Calculated properties

formula; symmetry; theory; remark; result
ZnAlVO4; Imma; r²SCAN+U; -; "phonon cutoff frequency 739 cm⁻¹; highest LO phonon frequency at Γ 738 cm⁻¹; arithmetic mean of the phonon frequencies 409 cm⁻¹; first-moment Debye temperature 785 K; largest phonon DOS gap 0 cm⁻¹; zero-point energy 76.1 meV per atom"
Ba(O2)3; Pbca; r²SCAN; "has imaginary modes; may be too low, without LO-TO splitting"; phonon cutoff frequency 1394 cm⁻¹
rhombohedral Sr3ZnNiO6 (strontium zinc nickel oxide); R-3c; r²SCAN+U; -; "phonon cutoff frequency 617 cm⁻¹; highest LO phonon frequency at Γ 617 cm⁻¹; arithmetic mean of the phonon frequencies 305 cm⁻¹; first-moment Debye temperature 586 K; largest phonon DOS gap 14 cm⁻¹; zero-point energy 56.8 meV per atom"
tetragonal Sr3EuCl8 (strontium europium chloride); I4/mmm; r²SCAN+rVV10; -; "phonon cutoff frequency 226 cm⁻¹; highest LO phonon frequency at Γ 225 cm⁻¹; arithmetic mean of the phonon frequencies 138 cm⁻¹; first-moment Debye temperature 264 K; largest phonon DOS gap 0 cm⁻¹; zero-point energy 25.6 meV per atom"